## loss of one H atom from adsorbed CH$_{3}$CHCH$_{2}$ to the Ir(211) surface, leaving CH$_{2}$CHCH$_{2}$* and H*, at a CO precoverage of 7.3 per nm², surface cell area 1.09 nm²
r2SCAN+rVV10//rev-vdW-DF2 results
remark: not checked against measurements; the layer rearranges into a higher form than its reference, and a lower one may exist; the layer rearranges into a lower form than its reference; the layer has a lower arrangement that the search missed
reaction energy relative to isolated adsorbed species, without coadsorbate interactions: -0.40 eV

## (110) MgF$_{2}$ surface, ligand transfer F* + GaCl3 → Cl* + GaFCl2, which hands Cl to a top Mg atom (originally bonded to 5 F), 1.58 nm² surface cell
r2SCAN+rVV10 results
remark: not checked against measurements; the ligand ends on another atom
ΔE$_{r}$ from isolated reactants to desorbed products: 0.70 eV

## clean (110) surface of GaSb, reaction Te (adatom) + Sb (top layer) → Te (top layer) + Sb (adatom) (an adatom's exchange into the top layer), 1.58 nm² surface cell
RPBE//r2SCAN+rVV10 results
remark: not checked against measurements
energy of the products relative to the reactants: -0.37 eV

## amorphous GeS2, reaction S-S + H2 → S-H + H-S of one molecule with one S-S bond, lowest found in a search over such bonds
r2SCAN+rVV10 results
remark: this method missed its lab check on reaction energies; a learned potential made the glass
overall reaction energy from the free gas molecule and guest-free glass to the product (negative if downhill): -1.18 eV

## reaction SiH$_{3}$N(CH$_{3}$)$_{2}$* → N(CH$_{3}$)$_{2}$* + SiH$_{3}$* on Si-terminated C54-TiSi$_{2}$(111) precovered with 8.8 Si per nm², surface cell area 1.36 nm²
optB88-vdW//rev-vdW-DF2 results
remark: not checked against measurements
reaction energy relative to isolated adsorbed species, without coadsorbate interactions: -0.21 eV

## the reaction SiH3Cl* → SiH3* + Cl* on Si-terminated tetragonal WSi2(112) precovered with 14.5 Si per nm², 1.24 nm² cell
r2SCAN+rVV10//rev-vdW-DF2 results
remark: not checked against measurements; the surface itself rearranges; the layer rearranges into a lower form than its reference; an adsorbed state may be short-lived; the search may have missed a lower arrangement of the layer
reaction energy relative to isolated adsorbed species, without coadsorbate interactions: -1.36 eV

## cleavage of SiH$_{2}$Cl$_{2}$* into SiH$_{2}$Cl* and Cl* on NiSi(111) with Ni/Si termination and 1.9 preadsorbed EtCp per nm², surface cell area 1.54 nm²
optB88-vdW//rev-vdW-DF2 results
remark: not checked against measurements; an adsorbed state may be short-lived
reaction energy relative to isolated adsorbed species, without coadsorbate interactions: -1.39 eV

## chlorine transfer from ScCl$_{3}$* to the Sc/Si-terminated ScSi(010) surface (c < a < b axis convention) to give ScCl$_{2}$* and Cl*
rev-vdW-DF2 results
remark: this method puts whole depositions too far uphill
reaction energy relative to isolated adsorbed species, without coadsorbate interactions: 0.64 eV

## dissociative step O$_{2}$* → 2 O* on the Ru(10$\bar{1}$5) slab precovered to 1.2 dmpd nm⁻², 1.69 nm² cell, dmpd: 2,4-dimethylpentadienyl
r2SCAN+rVV10//rev-vdW-DF2 results
remark: not checked against measurements; an adsorbed state may be short-lived; it may split as it lands
reaction energy relative to isolated adsorbed species, without coadsorbate interactions: -3.81 eV

## amorphous Al3O3N, reaction Al-O + H2 → Al-H + H-O of one molecule with one Al-O bond, at one 1.9 Å bond picked for a low transition state, with the attacked Al bonded to 5 O, and the leaving O to 3 Al at angles of 122° and 145° to the bond
r2SCAN on r2SCAN+rVV10 geometries results
remark: the same calculation in r2SCAN+rVV10 missed its lab check on reaction energies; a learned potential made the glass; the search is unsure in glasses with a metal; the molecule falls apart with no barrier
overall reaction energy from the free gas molecule and guest-free glass to the product (negative if downhill): 1.08 eV

## germanium (100) surface in the 2×1 reconstruction with one hydrogen atom at each end of every dimer, etch step (*Ge)2GeH2 → the surface without it + GeH2(g) (GeH2 leaving; once the site has reacted with 1 H2), 1.28 nm² surface cell
HSE06-D3(BJ)//r2SCAN+rVV10 with a ωB97M-V cluster correction results
remark: r2SCAN+rVV10 missed its lab check on desorption
energy change on reaction to the separated products: 4.14 eV

## amorphous SiOₓ with x = 1.75 (modelled as Si40O70), reaction Si-O + HBr → Si-Br + H-O of one molecule with one Si-O bond, mean over 3 typical bonds
r2SCAN on r2SCAN+rVV10 geometries results
remark: the same calculation in r2SCAN+rVV10 missed its lab check on reaction energies; the glass is a bond-switching model; at some sites the attacked bond doesn't fully break
overall reaction energy from the free gas molecule and guest-free glass to the product (negative if downhill): 1.66 eV

## pristine α-MoO$_{3}$(010), ligand transfer O* + SOBr2 → O-SOBr* + Br*, which hands Br to a top Mo atom (originally bonded to 6 O), 1.29 nm² surface cell
RPBE//r2SCAN+rVV10 results
remark: not checked against measurements; the ligand ends on another atom; the slab may be too thin
minimum ΔE$_{rxn}$ over the sites sampled (separated reactants → product): 1.91 eV

## reaction Al(hfac)(CH3)2* → Al(hfac)(CH3)* + CH3* on Al/Cu-terminated η2-CuAl(001) (axes b < c < a), hfac: hexafluoroacetylacetonate
optB88-vdW//rev-vdW-DF2 results
remark: this method puts whole depositions too far uphill
reaction energy relative to isolated adsorbed species, without coadsorbate interactions: -0.59 eV

## elementary step SiICH3* → SiCH3* + I* on the Si-terminated (210) surface of HfSi (cell with b < c < a)
r2SCAN+rVV10//rev-vdW-DF2 results
remark: not checked against measurements
reaction energy relative to isolated adsorbed species, without coadsorbate interactions: 0.16 eV

## the reaction CH3CH2OH* → CH2CH2OH* + H* on Mo(110) precovered with 1.7 C6H6 per nm², 1.75 nm² cell
rev-vdW-DF2 results
remark: not checked against measurements
reaction energy relative to isolated adsorbed species, without coadsorbate interactions: -0.52 eV

## glassy Al$_{2}$SiO$_{5}$, reaction Al-O + HBr → Al-Br + H-O of one molecule with one Al-O bond, averaged over 3 representative bonds
rev-vdW-DF2 on r2SCAN+rVV10 geometries results
remark: the same calculation in r2SCAN+rVV10 missed its lab check on reaction energies; a learned potential made the glass; the search is unsure in glasses with a metal; many such bonds gave no path; at some sites the attacked bond doesn't fully break; at some sites the search may have missed a lower form
overall reaction energy from the free gas molecule and guest-free glass to the product (negative if downhill): 1.41 eV

## reaction Al(hfac)(CH3)2* → Al(hfac)(CH3)* + CH3* on Rh(100), hfac: hexafluoroacetylacetonate
rev-vdW-DF2 results
remark: this method puts whole depositions too far uphill
reaction energy relative to isolated adsorbed species, without coadsorbate interactions: -0.66 eV

## reaction Zr(CH3)2Cp2* + H* → Zr(CH3)2(Cp)* + CpH* on Si-terminated ZrSi2(021) (axes c < a < b)
optB88-vdW//rev-vdW-DF2 results
remark: this method puts whole depositions too far uphill
reaction energy relative to isolated adsorbed species, without coadsorbate interactions: -0.15 eV

## α-cristobalite SiO2(101) with 4.9 single silanols per nm², etch step (*O)3Si(CH3) + Cl(g) → (*O)3Si(CH2•) + HCl(g) (Cl• taking H), 1.63 nm² cell
HSE06-D3(BJ)//r2SCAN+rVV10 results
remark: not checked against measurements; the product is barely a minimum; without the halogen atom's spin-orbit coupling
reaction energy before product desorption (relative to isolated reactants): -0.27 eV

## elementary step cyclo[CH(SiCl)CHCHCHCH]* → (Cp)* + SiCl* on Mo/Si-terminated (110) tetragonal MoSi$_{2}$
RPBE//rev-vdW-DF2 results
remark: not checked against measurements
reaction energy relative to isolated adsorbed species, without coadsorbate interactions: 0.14 eV

## amorphous hydrogenated silicon with 10 at.% hydrogen content (simulated as H$_{12}$Si$_{108}$), reaction Si-Si + HBr → Si-Br + H-Si of one molecule with one Si-Si bond, averaged over 3 representative bonds
r2SCAN on r2SCAN+rVV10 geometries results
remark: the same calculation in r2SCAN+rVV10 missed its lab check on reaction energies; a learned potential made the glass; some cells of the glass have a lower form; many such bonds gave no path; at some sites the attacked bond doesn't fully break
overall reaction energy from the free gas molecule and guest-free glass to the product (negative if downhill): 1.98 eV

## loss of one I atom from adsorbed AlClI$_{2}$ to the surface, forming AlClI* and I*, on Al-terminated Ni$_{2}$Al$_{3}$(10$\bar{1}$1)
rev-vdW-DF2 results
remark: this method puts whole depositions too far uphill
reaction energy relative to isolated adsorbed species, without coadsorbate interactions: -0.07 eV

## elementary step Zr(CH$_{3}$)Cl$_{3}$* → ZrCl$_{3}$* + CH$_{3}$* on the Al-terminated D0₂₃-ZrAl$_{3}$(110) slab
RPBE//rev-vdW-DF2 results
remark: this method puts whole depositions too far uphill
reaction energy relative to isolated adsorbed species, without coadsorbate interactions: 0.27 eV

## reaction Ni(acac)2* → Ni(CH3C(O)CHC(CH2)O)(acac)* + H* on Al-terminated NiAl(100), acac: acetylacetonate
optB88-vdW//rev-vdW-DF2 results
remark: this method puts whole depositions too far uphill
reaction energy relative to isolated adsorbed species, without coadsorbate interactions: -0.58 eV

## Si0.5Ge0.5(100)-(2×1), with one F on each dimer atom, etch step H(g) → H (on its neighbour Si), with the surface's Ge-Si parted (the first reaction of H• near the Ge-Si back bond of (*Si)2GeF2; once the site has reacted with 1 F2), near the site: one Si atom starts bonded to Si at 2.35, Ge at 2.39, Ge at 2.39, Ge at 2.40 Å, 1.22 nm² cell
RPBE//r2SCAN+rVV10 results
remark: not checked against measurements; its electronic state is in doubt; one random arrangement of the alloy
reaction energy with the separated reactants as the zero of energy: -0.95 eV

## elementary step CH$_{3}$NN* + * → CH$_{2}$NN* + H* on Pt(111)
r2SCAN+rVV10//rev-vdW-DF2 results
remark: not checked against measurements
reaction energy relative to isolated adsorbed species, without coadsorbate interactions: 0.16 eV

## ZnF$_{2}$(110) with a single extra ZnF$_{2}$ formula unit, ligand transfer F* + Al(CH3)3 → CH3* + AlF(CH3)2, which hands CH3 to the added Zn atom (originally bonded to 5 F), 1.65 nm² surface cell
RPBE//r2SCAN+rVV10 results
remark: not checked against measurements; a surface atom is also pulled from its site
ΔE$_{r}$ from isolated reactants to desorbed products: -1.51 eV
ΔE from separated reactants to adsorbed products, prior to desorption: -2.08 eV
desorption energy (E$_{des}$) of the gas-phase product: 0.57 eV

## reaction Si3H8* + F* → SiH3SiH2SiH2* + HF* on Si-terminated PtSi(011) (axes b < a < c) precovered with 5.1 F per nm², surface cell area 1.58 nm²
rev-vdW-DF2 results
remark: not checked against measurements; it may split as it lands; the surface itself rearranges
reaction energy relative to isolated adsorbed species, without coadsorbate interactions: 0.54 eV

## borophosphosilicate glass (Si$_{28}$B$_{6}$P$_{4}$O$_{75}$, B:P:Si = 3:2:14), reaction P-O + HCl → P-Cl + H-O of one molecule with one P-O bond, at a single typical bond 1.56 Å long, where the attacked phosphorus has 4 P–O bonds and the leaving oxygen has 1 O–P and 1 O–Si bonds 147° apart
r2SCAN on r2SCAN+rVV10 geometries results
remark: the same calculation in r2SCAN+rVV10 missed its lab check on reaction energies; the glass is a bond-switching model
overall reaction energy from the free gas molecule and guest-free glass to the product (negative if downhill): 0.69 eV

## (0001) surface of α-Al$_{2}$O$_{3}$, hydroxylated with 5.1 terminal and 5.1 bridging OH per nm², reaction O-H* + MgCp2 → O-Mg(C5H5)* + CpH (first ligand exchange), 1.37 nm² supercell
rev-vdW-DF2//r2SCAN+rVV10 results
remark: not checked against measurements; other bonds change too
ΔE from infinitely separated reactants to infinitely separated products: -0.98 eV
reaction energy ΔE$_{r}$ before product desorption, referenced to the separated reactants: -1.68 eV
desorption energy E$_{des}$ of the gaseous product: 0.69 eV

## Si$_{3}$H$_{8}$* dissociation to SiH$_{3}$SiH$_{2}$SiH$_{2}$* + H* on the (111) face of Si-terminated CoSi$_{2}$ carrying 1.3 ⁱPr-amd per nm², 1.49 nm² cell, iPr-amd: N,N'-diisopropylacetamidinate
rev-vdW-DF2 results
remark: not checked against measurements
reaction energy relative to isolated adsorbed species, without coadsorbate interactions: -0.96 eV